First-principles data

| Formula | Space group | Theory | Remark | Result |
|---|---|---|---|---|
| monoclinic CuTe2I | P21/c | r²SCAN+rVV10 | - | hole mass in the heaviest direction 2.13 mₑ; holes' distance to the next band at their edge 0.26 eV; electrons' least distance to the next band, among the states near their edge 0.00 eV; holes' least distance to the next band, among the states near their edge 0.00 eV; hole mass in the lightest direction within the layers 1.09 mₑ; ratio of the heaviest to the lightest hole mass within the layers 1.8 |
| monoclinic ordered Sr0.5Ca0.5TeO3 | P21/c | r²SCAN | - | hole mass in the heaviest direction 7.03 mₑ; holes' distance to the next band at their edge 0.20 eV; electrons' least distance to the next band, among the states near their edge 0.00 eV; holes' least distance to the next band, among the states near their edge 0.00 eV; distance from the electrons' edge to the other spin's 0.00 eV; distance from the holes' edge to the other spin's 0.00 eV |
| NaBeSb | P63/mmc | r²SCAN | - | hole mass in the heaviest direction 4.68 mₑ; holes' distance to the next band at their edge 0.00 eV; electrons' least distance to the next band, among the states near their edge 0.41 eV; holes' least distance to the next band, among the states near their edge 0.00 eV |
| LiSr2SbO | P4/mmm | r²SCAN | - | hole mass in the heaviest direction 0.63 mₑ; holes' distance to the next band at their edge 0.83 eV; electrons' least distance to the next band, among the states near their edge 1.41 eV; holes' least distance to the next band, among the states near their edge 0.75 eV; distance from the electrons' edge to the other spin's 0.00 eV; distance from the holes' edge to the other spin's 0.00 eV |
| tetragonal lead bromofluoride | P4/nmm | r²SCAN | - | hole mass in the heaviest direction 1.10 mₑ; holes' distance to the next band at their edge 0.76 eV; electrons' least distance to the next band, among the states near their edge 1.59 eV; holes' least distance to the next band, among the states near their edge 0.50 eV; mean mass of the heavier carrier in r2SCAN 1.09 mₑ; ratio of the heavier carrier's mean mass to the lighter one's in r2SCAN 2.59 |
| rhombohedral YGaS3 | R3m | r²SCAN+rVV10 | - | hole mass in the heaviest direction 8.94 mₑ; holes' distance to the next band at their edge 0.00 eV; electrons' least distance to the next band, among the states near their edge 2.84 eV; holes' least distance to the next band, among the states near their edge 0.00 eV; distance from the electrons' edge to the other spin's 0.00 eV; distance from the holes' edge to the other spin's 0.00 eV |
| tetragonal LiZn2BO4 | I-42m | r²SCAN | - | hole mass in the heaviest direction 3.15 mₑ; holes' distance to the next band at their edge 0.14 eV; electrons' least distance to the next band, among the states near their edge 3.20 eV; holes' least distance to the next band, among the states near their edge 0.05 eV; distance from the electrons' edge to the other spin's 0.00 eV; distance from the holes' edge to the other spin's 0.00 eV |
| Ca3MgSi2 | Pmc21 | r²SCAN+rVV10 | - | hole mass in the heaviest direction 1.63 mₑ; holes' distance to the next band at their edge 0.34 eV; electrons' least distance to the next band, among the states near their edge 0.28 eV; holes' least distance to the next band, among the states near their edge 0.23 eV; mean mass of the heavier carrier 0.67 mₑ; contrast between the electrons' and the holes' directions 39.0 |
| rhombohedral KAgY2S4 | R-3m | r²SCAN | - | hole mass in the heaviest direction 6.14 mₑ; holes' distance to the next band at their edge 0.00 eV; complexity factor of the holes 2.6 |
| rhombohedral Li8HfO6 | R-3 | r²SCAN | - | hole mass in the heaviest direction 3.94 mₑ; holes' distance to the next band at their edge 0.05 eV; electrons' least distance to the next band, among the states near their edge 0.14 eV; holes' least distance to the next band, among the states near their edge 0.00 eV |
| Sn2WO6 | P3 | r²SCAN+rVV10 | - | hole mass in the heaviest direction 1.32 mₑ; holes' distance to the next band at their edge 2.27 eV; electrons' least distance to the next band, among the states near their edge 1.01 eV; holes' least distance to the next band, among the states near their edge 1.99 eV |
| Ba2Sn(BO3)2 | C2/m | r²SCAN | - | hole mass in the heaviest direction 39.24 mₑ; holes' distance to the next band at their edge 1.97 eV; electrons' least distance to the next band, among the states near their edge 0.81 eV; holes' least distance to the next band, among the states near their edge 1.80 eV |
| rhombohedral Y2CI2 | R-3m | r²SCAN+rVV10 | - | hole mass in the heaviest direction 3.88 mₑ; holes' distance to the next band at their edge 0.00 eV; electrons' least distance to the next band, among the states near their edge 2.84 eV; holes' least distance to the next band, among the states near their edge 0.00 eV; distance from the electrons' edge to the other spin's 0.00 eV; distance from the holes' edge to the other spin's 0.00 eV |
| LiBiO2 | Pccm | r²SCAN | - | hole mass in the heaviest direction 5.62 mₑ; holes' distance to the next band at their edge 0.28 eV; electrons' least distance to the next band, among the states near their edge 0.05 eV; holes' least distance to the next band, among the states near their edge 0.06 eV; distance from the electrons' edge to the other spin's 0.00 eV; distance from the holes' edge to the other spin's 0.00 eV |
| Sr3PbSe2S2 | I4/mmm | a calculation of effective masses (r²SCAN on HSE06's structure, without spin-orbit coupling) | or more | hole mass in the heaviest direction 50 mₑ |
| tetragonal tristrontium silicate | P4/ncc | r²SCAN | - | hole mass in the heaviest direction 10.19 mₑ; holes' distance to the next band at their edge 0.00 eV; electrons' least distance to the next band, among the states near their edge 0.28 eV; holes' least distance to the next band, among the states near their edge 0.00 eV; distance from the electrons' edge to the other spin's 0.00 eV; distance from the holes' edge to the other spin's 0.00 eV |
| monoclinic Sr3GeS4 | Cm | r²SCAN+rVV10 | - | hole mass in the heaviest direction 3.23 mₑ; holes' distance to the next band at their edge 1.54 eV; electrons' least distance to the next band, among the states near their edge 0.44 eV; holes' least distance to the next band, among the states near their edge 1.36 eV |
| K2AgSbBr6 | Fm-3m | r²SCAN+rVV10 | - | hole mass in the heaviest direction 0.34 mₑ; holes' distance to the next band at their edge 1.23 eV; electrons' least distance to the next band, among the states near their edge 2.22 eV; holes' least distance to the next band, among the states near their edge 1.13 eV; greatest mass of either carrier in any direction 0.34 mₑ; greater of the two carriers' density-of-states masses 0.94 mₑ |
| orthorhombic KLaSnSe3 | Pnma | a calculation of effective masses (r²SCAN on HSE06's structure, without spin-orbit coupling) | - | hole mass in the heaviest direction 5.78 mₑ; holes' distance to the next band at their edge 0.06 eV; electrons' least distance to the next band, among the states near their edge 0.00 eV; holes' least distance to the next band, among the states near their edge 0.00 eV; distance from the electrons' edge to the other spin's 0.00 eV; distance from the holes' edge to the other spin's 0.00 eV |
| defect chalcopyrite mercury thiogallate | - | r²SCAN+rVV10 | - | hole mass in the heaviest direction 1.13 mₑ; holes' distance to the next band at their edge 0.00 eV; electrons' least distance to the next band, among the states near their edge 1.74 eV; holes' least distance to the next band, among the states near their edge 0.00 eV; mean mass of the heavier carrier 1.09 mₑ |
| Ba2Mg(BO3)2 | R-3m | r²SCAN | - | hole mass in the heaviest direction 6.99 mₑ; holes' distance to the next band at their edge 0.40 eV; electrons' least distance to the next band, among the states near their edge 0.01 eV; holes' least distance to the next band, among the states near their edge 0.21 eV |
| trigonal ordered InTe0.25Se0.75 | P3m1 | r²SCAN+rVV10 | - | hole mass in the heaviest direction 1.54 mₑ; holes' distance to the next band at their edge 0.22 eV; electrons' least distance to the next band, among the states near their edge 1.03 eV; holes' least distance to the next band, among the states near their edge 0.12 eV |
| rhombohedral CsTe2O6 | R-3m | r²SCAN | - | hole mass in the heaviest direction 2.96 mₑ; holes' distance to the next band at their edge 1.83 eV; electrons' least distance to the next band, among the states near their edge 1.82 eV; holes' least distance to the next band, among the states near their edge 1.72 eV; distance from the electrons' edge to the other spin's 0.00 eV; distance from the holes' edge to the other spin's 0.00 eV |
| monoclinic Al2GeI8 | C2/m | r²SCAN | - | hole mass in the heaviest direction 2.48 mₑ; density-of-states mass of the holes 3.31 mₑ; holes' distance to the next band at their edge 0.44 eV; holes' least distance to the next band, among the states near their edge 0.11 eV |